Calculated properties

Q: What does optB88-vdW//rev-vdW-DF2 give for the reaction Rh(MeCp)(chd)* + O* → Rh(cyclo[C(CH2)CHCHCHCH])(chd)* + OH* on Rh(100) (chd: 1,3-cyclohexadiene) (remark: this method puts whole depositions too far uphill; an adsorbed state has a lower form, perhaps behind a barrier; an adsorbate's ring lies on the surface, and has nearly left its metal)?
A: The reaction energy (each species adsorbed separately) is -3.11 eV.